{"compound": "(11-20) B2NP surface", "space_group": "R3m", "system": "7.2 Å thick", "method": "rSCAN", "remark": "doubtful: it includes the strain energy of another functional's geometry", "surface energy per unit area [J/m²]": 0.6}
{"compound": "(010) ordered Ta0.5Nb0.5P surface", "space_group": "Pmm2", "system": "5.0 Å thick", "method": "DFT (PBEsol)", "surface energy per unit area [J/m²]": 3.0}
{"compound": "(111) antifluorite magnesium stannide surface", "space_group": "Fm-3m", "system": "3.9 Å thick", "method": "DFT (LDA)", "remark": "doubtful: it includes the strain energy of another functional's geometry", "surface energy per unit area [J/m²]": 0.6}
{"compound": "(100) ordered Si1.5Ge0.5C surface", "space_group": "Imm2", "system": "6.2 Å thick", "method": "DFT (PBEsol)", "surface energy per unit area [J/m²]": 1.6}
{"compound": "(110) AlCu surface", "space_group": "P4/mmm", "system": "11.8 Å thick", "method": "DFT (PBEsol)", "surface energy per unit area [J/m²]": 1.3}
{"compound": "(010) ordered Hf0.5Ti0.5O2 surface", "space_group": "P2_1/m", "system": "7.3 Å thick", "method": "DFT (PBE)", "surface energy per unit area [J/m²]": 0.5}
{"compound": "TiO2", "space_group": "Pnma", "system": "(001) surface, 4.5 Å film", "method": "DFT (PBEsol)", "surface energy per unit area [J/m²]": 0.8, "experimental value": "TiO2 (rutile, P42/mnm): mean surface energy = 2.2 J/m² (anhydrous surface)"}
{"compound": "(111) L12 Ir3Ta surface", "space_group": "Pm-3m", "system": "9.1 Å thick", "method": "WC", "remark": "doubtful: it includes the strain energy of another functional's geometry", "surface energy per unit area [J/m²]": 3.0}
{"compound": "HfZrNbN3", "space_group": "Imm2", "system": "(010) surface, 8.9 Å film", "method": "PET-MAD-S 1.6 (machine-learned potential)", "surface energy per unit area [J/m²]": 1.3}
{"compound": "Mo2N (dimolybdenum nitride)", "space_group": "P6_3/mmc", "system": "(10-10)-oriented surface, 5.0 Å thick", "method": "DFT (PBE)", "surface energy per unit area [J/m²]": 2.5}
{"compound": "(100) NbP2Ti surface", "space_group": "Imm2", "system": "8.3 Å thick", "method": "rev-vdW-DF2", "remark": "doubtful: it includes the strain energy of another functional's geometry", "surface energy per unit area [J/m²]": 2.7}
{"compound": "(11-20) ordered GaP0.5Sb0.5 surface", "space_group": "R3m", "system": "6.2 Å thick", "method": "DFT (PBE)", "surface energy per unit area [J/m²]": 0.5}